DFT results

Crystal, Space group, Functional, Remark, Energy of mixing from Mo4CoGaS8 and Mo4CoGaSe8 in the F-43m structure [meV/atom]
Mo4CoGaSe7S, R3m, r2SCAN meta-GGA, "doubtful: the cells may differ in a second way, such as a distortion that only some of them made, so their differences needn't come from the stated change", 26.13